Computed values

NiCmO3 (Pnma) by r2SCAN+U -> states at Fermi level with spin-orbit coupling 0.43 per eV per atom
La2YBi2 (#127) by r2SCAN+rVV10 -> states at Fermi level with spin-orbit coupling 0.59 per eV per atom
Te3Se (#12) by r2SCAN+rVV10 -> states at Fermi level with spin-orbit coupling 0.50 per eV per atom
VNi2Ir2 (#12) by r²SCAN -> states at Fermi level with spin-orbit coupling 1.18 per eV per atom, cohesive energy with spin-orbit coupling 5.57 eV/atom
Y2RhAu3Al4 (#115) by r²SCAN -> states at Fermi level with spin-orbit coupling 0.53 per eV per atom
Tl4OTe (#11) by r2SCAN+rVV10 -> states at Fermi level with spin-orbit coupling 0.02 per eV per atom
Y4GeTe3 (Cmmm) by r2SCAN+rVV10 -> states at Fermi level with spin-orbit coupling 0.37 per eV per atom
ScMgPt2Ga4 (#38) by r²SCAN -> states at Fermi level with spin-orbit coupling 0.34 per eV per atom
PdPt2Cu9 (P4/mmm) by r²SCAN -> states at Fermi level with spin-orbit coupling 0.41 per eV per atom
Ba3SrTe2O9 (#164) by r²SCAN -> states at Fermi level with spin-orbit coupling 0.01 per eV per atom
Pd14PtTe (#38) by r²SCAN -> states at Fermi level with spin-orbit coupling 1.39 per eV per atom
Mg14SnSi (#187) by r²SCAN -> states at Fermi level with spin-orbit coupling 0.41 per eV per atom
SrRhBi (#14) by r2SCAN+rVV10 -> states at Fermi level with spin-orbit coupling 0.27 per eV per atom
Ba2AgAu4Sb3 (#115) by r2SCAN+rVV10 -> states at Fermi level with spin-orbit coupling 0.27 per eV per atom
V3IrPt2 (#123) by r²SCAN -> states at Fermi level with spin-orbit coupling 0.69 per eV per atom, cohesive energy with spin-orbit coupling 5.71 eV/atom
Hf6CrAs2 (P-62m) by r²SCAN -> states at Fermi level with spin-orbit coupling 0.56 per eV per atom